Within r2SCAN+rVV10, Fm-3m Pt(111) on Pmc21 AlInN2(010) [wurtzite (10-10)] is found to have a shortest film–substrate distance of 2.10 Å and an interface dipole (ID) of 1.25 eV. Within r2SCAN+rVV10 with HSE06 band edges, Fm-3m AgBr(110) on Imma SiB3(110), fit 2 is found to have a ΔE_v (AgBr relative to SiB3) of -0.322 eV and a ΔE_c (AgBr relative to SiB3) of -0.568 eV. Within r2SCAN+rVV10, rock-salt HoN(100) covered by cubic CaO(100), fit 2 is found to have an ideal work of separation (W_sep) of 0.533 J/m2, a shortest film–substrate distance of 2.53 Å and an interface dipole (ID) of -0.906 eV. Within r2SCAN+rVV10 with HSE06 band edges, P4/nmm LaCuOS(101) on P4/nmm LaCuOSe(101), fit 3 is found to have a ΔE_v (LaCuOS relative to LaCuOSe) of -0.377 eV and a ΔE_c (LaCuOS relative to LaCuOSe) of -0.144 eV. cubic C(110) covered by orthorhombic Cr3C2(001), fit 2 was studied in r2SCAN+rVV10, where its shortest film–substrate distance equals 1.87 Å. Within r2SCAN+rVV10, cubic Mo3Ge(100) covered by orthorhombic CaTi2O4(001) is found to have an ideal work of separation (W_sep) of 2.11 J/m2, a shortest film–substrate distance of 2.04 Å and a work function of CaTi2O4 minus that of Mo3Ge of -1.24 eV. Within r2SCAN+rVV10, TiO2-ended SrTiO3(001) covered by Cr(110) is found to have an interfacial distance of 1.47 Å. Within r2SCAN+rVV10, tetragonal Ga2AsP(100) [zincblende (110)] covered by tetragonal CuGaS2(101) is found to have an ideal work of separation (W_sep) of 0.761 J/m2, a shortest film–substrate distance of 2.15 Å and an interface dipole (ID) of 0.365 eV.